Crystal	System	Functional	Remark	net atomic charge on the attacked Y (Bader) [e]	Leaving O Bader charge [e]
amorphous Y2O3	reaction Y-O + HF → Y-F + H-O of one molecule with one Y-O bond, at one 2.19 Å bond picked as typical, with the attacked Y bonded to 6 O, and the leaving O to 4 Y at angles of 107°, 110° and 133° to the bond, before the molecule comes	r2SCAN+rVV10	a learned potential made the glass	2.15	-1.43